Calculations on RuNiGe₂Si₂ in R-3m, rhombohedral with SevenNet-l3i5 (machine-learned potential) yield a C44 of 18.37 GPa, a Poisson's ratio from the Hill-averaged bulk and shear moduli of 0.459, a polycrystalline longitudinal sound velocity of 4.973 km/s, a S-wave velocity of the polycrystalline material of 1.364 km/s and an elastic Debye temperature θ_D of 187.0 K.
Calculations on Pd₃Ni₃Ag₂AuGa₆ in R3, rhombohedral with PET-OMat-S (machine-learned potential) yield a C44 of 28.48 GPa, a Poisson's ratio from the Hill-averaged bulk and shear moduli of 0.359, a polycrystalline longitudinal sound velocity of 4.158 km/s, a S-wave velocity of the polycrystalline material of 1.953 km/s and an elastic Debye temperature θ_D of 259.4 K.
With PET-MAD-S 1.6 (machine-learned potential), we obtain for RbLiHgTe₂ in I-4m2, tetragonal a C44 of 6.33 GPa, a Poisson's ratio from the Hill-averaged bulk and shear moduli of 0.306, a polycrystalline longitudinal sound velocity of 2.300 km/s, a S-wave velocity of the polycrystalline material of 1.215 km/s and an elastic Debye temperature θ_D of 126.7 K.
Calculations on Pb₃HgSe₂Te₂ in R-3m, rhombohedral with GFN1-xTB (tight binding) yield a C44 of 78.81 GPa, a Poisson's ratio from the Hill-averaged bulk and shear moduli of 0.302, a polycrystalline longitudinal sound velocity of 3.840 km/s, a S-wave velocity of the polycrystalline material of 2.047 km/s and an elastic Debye temperature θ_D of 226.3 K.
Calculations on WAu₅ in P-62m, hexagonal with PET-OMat-S (machine-learned potential) yield a C44 of 28.98 GPa, a Poisson's ratio from the Hill-averaged bulk and shear moduli of 0.378, a polycrystalline longitudinal sound velocity of 3.484 km/s, a S-wave velocity of the polycrystalline material of 1.544 km/s and an elastic Debye temperature θ_D of 200.1 K.
Calculations on CaCuAs in I4₁md, tetragonal with MACE-MPA-0 (machine-learned potential) yield a C44 of 30.70 GPa, a Poisson's ratio from the Hill-averaged bulk and shear moduli of 0.278, a polycrystalline longitudinal sound velocity of 4.758 km/s, a S-wave velocity of the polycrystalline material of 2.638 km/s and an elastic Debye temperature θ_D of 319.3 K.
Calculations on Li9Mg2ZnO3 in P-3m1 with MACE-MPA-0 (machine-learned potential) yield a C44 of 23.78 GPa, a Poisson's ratio from the Hill-averaged bulk and shear moduli of 0.247, a polycrystalline longitudinal sound velocity of 6.496 km/s, a S-wave velocity of the polycrystalline material of 3.766 km/s and an elastic Debye temperature θ_D of 524.5 K.
With PET-OMAD-S (machine-learned potential), we obtain for TlZnSbBr6 in P312 a C44 of 7.08 GPa, a Poisson's ratio from the Hill-averaged bulk and shear moduli of 0.359, a polycrystalline longitudinal sound velocity of 2.229 km/s, a S-wave velocity of the polycrystalline material of 1.047 km/s and an elastic Debye temperature θ_D of 109.0 K.
Calculations on Mg₄Zn₄S₇Se in P3m1, trigonal with MACE-MPA-0 (machine-learned potential) yield a C44 of 17.26 GPa, a Poisson's ratio from the Hill-averaged bulk and shear moduli of 0.334, a polycrystalline longitudinal sound velocity of 5.384 km/s, a S-wave velocity of the polycrystalline material of 2.691 km/s and an elastic Debye temperature θ_D of 319.8 K.
With SevenNet-0 (machine-learned potential), we obtain for ScSiO in R-3m, rhombohedral a C44 of 56.11 GPa, a Poisson's ratio from the Hill-averaged bulk and shear moduli of 0.349, a polycrystalline longitudinal sound velocity of 7.150 km/s, a S-wave velocity of the polycrystalline material of 3.445 km/s and an elastic Debye temperature θ_D of 469.5 K.
Calculations on GeSnTe₂ in P4/mmm, tetragonal with LDA yield a C44 of 21.49 GPa, a Poisson's ratio from the Hill-averaged bulk and shear moduli of 0.225, a polycrystalline longitudinal sound velocity of 4.021 km/s, a S-wave velocity of the polycrystalline material of 2.396 km/s and an elastic Debye temperature θ_D of 258.5 K.
Calculations on RhAu₃Cu₄ in I4/mmm, tetragonal with MACE-MPA-0 (machine-learned potential) yield a C44 of 71.83 GPa, a Poisson's ratio from the Hill-averaged bulk and shear moduli of 0.357, a polycrystalline longitudinal sound velocity of 3.858 km/s, a S-wave velocity of the polycrystalline material of 1.820 km/s and an elastic Debye temperature θ_D of 249.3 K.
With PET-OMat-S (machine-learned potential), we obtain for Mn2Rh3As in P-3m1 a C44 of 37.19 GPa, a Poisson's ratio from the Hill-averaged bulk and shear moduli of 0.380, a polycrystalline longitudinal sound velocity of 4.765 km/s, a S-wave velocity of the polycrystalline material of 2.094 km/s and an elastic Debye temperature θ_D of 290.2 K.
Calculations on SnZn₅Se₂Te₄ in P3m1, trigonal with PET-MAD-S 1.6 (machine-learned potential) yield a C44 of 16.03 GPa, a Poisson's ratio from the Hill-averaged bulk and shear moduli of 0.298, a polycrystalline longitudinal sound velocity of 3.607 km/s, a S-wave velocity of the polycrystalline material of 1.935 km/s and an elastic Debye temperature θ_D of 210.3 K.
With PET-OMat-S (machine-learned potential), we obtain for LuCuAl₄Ge₂ in R-3m, rhombohedral a C44 of 43.38 GPa, a Poisson's ratio from the Hill-averaged bulk and shear moduli of 0.274, a polycrystalline longitudinal sound velocity of 5.066 km/s, a S-wave velocity of the polycrystalline material of 2.828 km/s and an elastic Debye temperature θ_D of 353.0 K.
Calculations on Zr₂In₂C in R-3m, rhombohedral with PET-OMAD-S (machine-learned potential) yield a C44 of 8.03 GPa and a Poisson's ratio from the Hill-averaged bulk and shear moduli of 0.358.
Calculations on CrTiSiC3 in P3m1 with PET-OMat-S (machine-learned potential) yield a C44 of 34.71 GPa and a Poisson's ratio from the Hill-averaged bulk and shear moduli of 0.335.
With MACE-MPA-0 (machine-learned potential), we obtain for RbZn₄P₃ in R-3m, rhombohedral (same cell size and shape as KZn₄P₃) a C44 of 20.92 GPa, a Poisson's ratio from the Hill-averaged bulk and shear moduli of 0.301, a polycrystalline longitudinal sound velocity of 4.319 km/s, a S-wave velocity of the polycrystalline material of 2.304 km/s and an elastic Debye temperature θ_D of 279.4 K.
With WC, we obtain for La3Mg4Y in P4/mmm a C44 of 40.97 GPa and a Poisson's ratio from the Hill-averaged bulk and shear moduli of 0.258.
Calculations on PdCdIn₄ in P4/mmm, tetragonal with PET-OMat-S (machine-learned potential) yield a C44 of 19.86 GPa, a Poisson's ratio from the Hill-averaged bulk and shear moduli of 0.260, a polycrystalline longitudinal sound velocity of 2.536 km/s, a S-wave velocity of the polycrystalline material of 1.444 km/s and an elastic Debye temperature θ_D of 161.7 K.
Calculations on BaAs in P6₃/mmc, hexagonal with MACE-MPA-0 (machine-learned potential) yield a C44 of 21.99 GPa, a Poisson's ratio from the Hill-averaged bulk and shear moduli of 0.282, a polycrystalline longitudinal sound velocity of 3.763 km/s, a S-wave velocity of the polycrystalline material of 2.074 km/s and an elastic Debye temperature θ_D of 208.2 K.
With PET-OMat-S (machine-learned potential), we obtain for Nb₄Pb₄BiSb₃ in I4mm, tetragonal a C44 of 46.92 GPa, a Poisson's ratio from the Hill-averaged bulk and shear moduli of 0.274, a polycrystalline longitudinal sound velocity of 3.854 km/s, a S-wave velocity of the polycrystalline material of 2.149 km/s and an elastic Debye temperature θ_D of 246.6 K.
Calculations on Co₃Pd₂Ni₃ in P3m1, trigonal with MACE-MPA-0 (machine-learned potential) yield a C44 of 69.72 GPa, a Poisson's ratio from the Hill-averaged bulk and shear moduli of 0.311, a polycrystalline longitudinal sound velocity of 5.626 km/s, a S-wave velocity of the polycrystalline material of 2.946 km/s and an elastic Debye temperature θ_D of 425.4 K.
Calculations on NbSi₅C₆ in P-4m2, tetragonal with PET-MAD-S 1.6 (machine-learned potential) yield a C44 of 113.9 GPa, a Poisson's ratio from the Hill-averaged bulk and shear moduli of 0.251, a polycrystalline longitudinal sound velocity of 9.533 km/s, a S-wave velocity of the polycrystalline material of 5.494 km/s and an elastic Debye temperature θ_D of 817.4 K.